r2SCAN+rVV10 predicts that Pd2Te3 (space group P-3m1) has a minimum palladium–tellurium bond distance d_min of 2.72 angstrom.
r2SCAN+rVV10 predicts that ScInTe2 (space group R3m) has a minimum scandium–tellurium bond distance d_min of 2.93 angstrom and a minimum indium–tellurium bond distance d_min of 3.37 angstrom.
r2SCAN+rVV10 gives stannite Cu2HgSiTe4 (space group I-42m) a minimum silicon–tellurium bond distance d_min of 2.55 angstrom, a minimum copper–tellurium bond distance d_min of 2.56 angstrom and a minimum mercury–tellurium bond distance d_min of 2.83 angstrom.
r2SCAN+U gives NiMnIn2O6 (space group P21/c) a minimum manganese–oxygen bond distance d_min of 1.89 angstrom, a minimum nickel–oxygen bond distance d_min of 2.02 angstrom and a minimum indium–oxygen bond distance d_min of 2.14 angstrom.
r2SCAN+U gives beta-VO(SO4) (space group Pnma) a minimum sulfur–oxygen bond distance d_min of 1.47 angstrom and a minimum vanadium–oxygen bond distance d_min of 1.61 angstrom.
r2SCAN+rVV10 gives BrNPa (space group R-3m) a minimum protactinium–nitrogen bond distance d_min of 2.21 angstrom and a minimum protactinium–bromine bond distance d_min of 3.05 angstrom.
r2SCAN+rVV10 gives AgInTe3Zn (space group Cm) a minimum zinc–tellurium bond distance d_min of 2.60 angstrom, a minimum silver–tellurium bond distance d_min of 2.75 angstrom and a minimum indium–tellurium bond distance d_min of 2.76 angstrom.
r2SCAN+rVV10 predicts that CaCoB (space group P4/nmm) has a minimum cobalt–boron bond distance d_min of 1.97 angstrom and a minimum calcium–boron bond distance d_min of 2.93 angstrom.
r2SCAN+U predicts that Fe11O12 (space group P-1) has a minimum iron–oxygen bond distance d_min of 1.96 angstrom.
r2SCAN+U gives Ba3O7V2 (space group I4/mmm) a minimum vanadium–oxygen bond distance d_min of 1.83 angstrom and a minimum barium–oxygen bond distance d_min of 2.69 angstrom.
r2SCAN+rVV10 predicts that H2I3Rb (space group P-1) has a minimum hydrogen–iodine bond distance d_min of 1.67 angstrom and a minimum rubidium–iodine bond distance d_min of 3.66 angstrom.
r2SCAN meta-GGA predicts that O13V6 (space group C2/m) has a minimum vanadium–oxygen bond distance d_min of 1.64 angstrom.
r2SCAN meta-GGA gives S5Y2Zr (space group Pnma) a minimum zirconium–sulfur bond distance d_min of 2.52 angstrom and a minimum yttrium–sulfur bond distance d_min of 2.81 angstrom.
r2SCAN meta-GGA predicts that CuAu-ordered AsGa2P (space group P-4m2) has a minimum gallium–phosphorus bond distance d_min of 2.38 angstrom and a minimum gallium–arsenic bond distance d_min of 2.43 angstrom.
r2SCAN meta-GGA gives Hf4CN3 (space group Pm-3m) a minimum hafnium–carbon bond distance d_min of 2.28 angstrom and a minimum hafnium–nitrogen bond distance d_min of 2.28 angstrom.
r2SCAN meta-GGA predicts that Ba3Si6O12N2 (space group P-3) has a minimum silicon–oxygen bond distance d_min of 1.59 angstrom, a minimum silicon–nitrogen bond distance d_min of 1.73 angstrom and a minimum barium–oxygen bond distance d_min of 2.75 angstrom.
r2SCAN+rVV10 predicts that Al2Cs3Sb3 (space group P21/m) has a minimum aluminum–antimony bond distance d_min of 2.67 angstrom and a minimum cesium–antimony bond distance d_min of 3.67 angstrom.
r2SCAN meta-GGA predicts that Mn3O5 (space group P-1) has a minimum manganese–oxygen bond distance d_min of 1.86 angstrom.
r2SCAN meta-GGA gives ZrTa2N (space group P4/nmm) a minimum tantalum–nitrogen bond distance d_min of 2.09 angstrom, a minimum zirconium–nitrogen bond distance d_min of 2.22 angstrom and a Ta–Ta nearest-neighbor distance of 2.81 angstrom.
r2SCAN+rVV10 predicts that Fr2LiGaAs2 (space group Ibam) has a minimum gallium–arsenic bond distance d_min of 2.54 angstrom, a minimum lithium–arsenic bond distance d_min of 2.76 angstrom and a minimum francium–arsenic bond distance d_min of 3.58 angstrom.
r2SCAN+U predicts that bixbyite-type Fe2O3 has a minimum iron–oxygen bond distance d_min of 1.97 angstrom.
r2SCAN+U gives BaF7FeMn (space group P21/c) a minimum iron–fluorine bond distance d_min of 1.91 angstrom, a minimum manganese–fluorine bond distance d_min of 2.07 angstrom and a minimum barium–fluorine bond distance d_min of 2.61 angstrom.
r2SCAN+U gives Mg3NiO4 (space group Pm-3m) a minimum magnesium–oxygen bond distance d_min of 2.10 angstrom and a minimum nickel–oxygen bond distance d_min of 2.10 angstrom.
r2SCAN meta-GGA predicts that C5Ta2Ti4 (space group C2/m) has a minimum tantalum–carbon bond distance d_min of 2.06 angstrom and a minimum titanium–carbon bond distance d_min of 2.08 angstrom.